Calculated properties

| Formula | Symmetry | System | Theory | Remark | Result |
|---|---|---|---|---|---|
| HfO2(001) slab | Pbca, orthorhombic | 15.1 Å film | HSE06@PBE | - | E_vac − E_VBM 8.38 eV |
| Zr3N2(0001) slab | R-3c, rhombohedral | 7.8 Å film | DFT (PBE) | - | workfunction 3.99 eV |
| PbSi5C6 | P3m1, trigonal | V(C)× (site 4 of 6), 36-atom cell, from the pure elements | SCAN | doubtful: it includes the strain energy of another functional's geometry | ΔEf 4.29 eV |
| MgScGaO4 | R3m | - | DFT (PBEsol) | - | electron effective mass 0.42 m_e |
| B2CSe | R3m | - | rev-vdW-DF2 | - | atomic volume 11.2 Å³/atom |
| SnGeSi2O8 | Cmm2, orthorhombic | In(Si) (site 1 of 2), 1 in 4 | DFT-LDA | - | calculated widest band gap in the vicinity of the Fermi level 1.485 eV; calculated occupied-unoccupied gap 0.000 eV |
| Al2GaP3(11-20) slab | P3m1, trigonal | 9.7 Å film | r2SCAN meta-GGA | - | E_surf 1.00 J m⁻² |
| ZnNiAs2Te2(110) slab | Pmn21, orthorhombic | 8.2 Å film | r²SCAN+rVV10 | doubtful: it includes the strain energy of another functional's geometry | E_surf 0.52 J m⁻² |
| Si6GeC5 | P31m | neutral C-on-Si antisite (site 1 of 3), 36-atom cell, from the pure elements | SevenNet-l3i5+D3(BJ) (machine-learned potential) | - | ΔEf 3.69 eV |
| K5NaSb2O8 | P2 | - | MACE-MPA-0+D3(BJ) (machine-learned potential) | - | bulk modulus 57 GPa |
| TiZrN2O(010) slab | Cc, monoclinic | 10.8 Å film | r²SCAN+rVV10 | doubtful: it includes the strain energy of another functional's geometry | E_surf 1.73 J m⁻² |
| NbTaN2(100) slab | Imm2, orthorhombic | 5.9 Å film | DFT (PBEsol) | - | mean nearest-neighbour (NN) spacing 2.100 Å; slab thickness between the outermost nuclei 4.230 Å; minimum distance between any two atoms 2.037 Å |